{"compound": "non-crystalline Ga-Zn oxide of metal composition Ga:Zn = 1:1", "system": "Zn atom (neighbours O at 2.00, 2.01 and 2.03 Å; H at 1.62 Å; nearest metal Ga at 2.77 Å; 1.59 Å from the defect) at an O vacancy holding one H (charge 0; as H on metal; the missing O was bonded to 1 Ga and 2 Zn; nearest metals Zn at 1.6 Å, Ga at 1.9 Å, Zn at 1.9 Å, Ga at 3.3 Å and Ga at 3.4 Å)", "method": "r2SCAN meta-GGA", "remark": "a learned potential made the glass; this form is never the stable one in HSE06", "integrated s spin density within the atom's PAW sphere [electrons]": -0.004, "p component of the local spin magnetization in the PAW sphere [electrons]": 0.013, "net spin of d character in the atom's projector augmented-wave sphere [electrons]": 0.030}
{"compound": "amorphous oxide with a metal composition of In:Ga:Zn = 3:1:1", "system": "O atom (neighbours In at 2.12 Å (which has 5 O), In at 2.21 Å (4 O), In at 2.23 Å (6 O), In at 2.24 Å (6 O); 2.43 Å from the defect) at an O vacancy with one H 3.0 Å away (charge 0; as H on metal; the missing O was bonded to 2 In, 1 Ga and 1 Zn; the metals nearest to the vacant site are In at 2.0 Å, In at 2.1 Å, In at 2.5 Å, Zn at 2.6 Å and Ga at 3.2 Å)", "method": "HSE06 on r2SCAN geometries", "remark": "a learned potential made the glass; this form is never the stable one in HSE06", "integrated s spin density within the atom's PAW sphere [electrons]": 0.007, "p component of the local spin magnetization in the PAW sphere [electrons]": 0.067}
{"compound": "non-crystalline Ga-Zn oxide of metal composition Ga:Zn = 5:1", "system": "Ga atom (neighbours O at 1.79, 1.84, 1.86 and 1.90 Å; nearest metal Ga at 3.00 Å; 4.54 Å from the defect) at an O vacancy holding one H (charge 0; as H on metal; the missing O was bonded to 2 Ga and 1 Zn; nearest metals Ga at 1.6 Å, Ga at 1.9 Å, Zn at 2.3 Å, Ga at 3.0 Å and Ga at 3.3 Å)", "method": "HSE06 on r2SCAN geometries", "remark": "a learned potential made the glass; this form is never the stable one in HSE06", "integrated s spin density within the atom's PAW sphere [electrons]": 0.004, "p component of the local spin magnetization in the PAW sphere [electrons]": 0.004, "net spin of d character in the atom's projector augmented-wave sphere [electrons]": 0.000}
{"compound": "glassy Ga₂O₃", "system": "O atom (neighbours Ga at 1.85 Å (which has 4 O), Ga at 1.88 Å (3 O), Ga at 1.90 Å (5 O); 5.4 Å from the defect) at an O vacancy holding one H (charge 0; as H on metal; the missing O was bonded to 3 Ga; nearest metals Ga at 2.0 Å, Ga at 2.1 Å, Ga at 2.1 Å, Ga at 3.0 Å and Ga at 3.2 Å)", "method": "HSE06 on r2SCAN geometries", "remark": "a learned potential made the glass; this form is never the stable one in HSE06", "integrated s spin density within the atom's PAW sphere [electrons]": 0.005, "p component of the local spin magnetization in the PAW sphere [electrons]": 0.048}